With HSE, we obtain for the (010) surface of In2B2PAs3 in Cm (3.7 Å film) an IP of 5.69 eV.
Calculations on AlGdO₃ perovskite(100) (slab thickness = 5.3 Å) with HSE yield an IP of 6.55 eV.
Calculations on orthorhombic O₃Sr(010) in Aea2 (slab thickness = 12.9 Å) with sX-LDA yield an IP of 5.85 eV.
Calculations on a two-dimensional (2D) nanosheet of monoclinic S₃SeSn₂ in Cm (2-layer stack) with r2SCAN+D3(BJ) (remark: doubtful) yield an IP of 6.76 eV.
With GGA-PBEsol, we obtain for orthorhombic MgSnSr(010) in Pnma (slab thickness = 9.7 Å) an IP of 2.64 eV.
Calculations on orthorhombic Ge₂O₈TiZr(100) in Cmm2 (slab thickness = 9.6 Å) with HISS yield an IP of 9.08 eV.
Calculations on a sheet of BiSbS2I2 in Pmn21 (2 layers) with HSE06@PBE yield an IP of 6.11 eV.
With mBEEF, we obtain for a (110) film of ZrO2 (about 7 Å thick, with Se for the outermost O) an IP of 4.90 eV.
Calculations on the (11-20) surface of BaVRuO6 in P312 (10.2 Å film) with r²SCAN (remark: not the ground state) yield an IP of 5.62 eV.
Calculations on monoclinic AsBaF(010) in C2/m (slab thickness = 8.9 Å) with HSE yield an IP of 2.70 eV.
Calculations on a two-dimensional (2D) nanosheet of Ge₂O₃ with DFT-LDA yield an IP of 6.15 eV.
Calculations on monoclinic BeTe₂Zn(010) in Cm (slab thickness = 4.1 Å) with HSE yield an IP of 6.02 eV.